Simulation summary

DFT (PBE) predicts that WFe₂Al [Fm-3m] (remark: not the ground state) has a volume of 13 Å³ per atom.

DFT (PBEsol) predicts that ordered Cd₀.₅Hg₀.₅Te [Pmc2₁] (ε_[100] = +3.6%, uniaxial) has a volume of 35 Å³ per atom.